According to rev-vdW-DF2, O-precovered Ir(111) (5.8 O per nm²) with adsorbed CCH2CH2C (supercell area of 1.03 nm²) has a shortest bond from adsorbate C to surface Ir of 2.02 Å, a longest C-C bond length within the adsorbate of 1.58 Å and a C-H bond length within the adsorbate of 1.10 Å.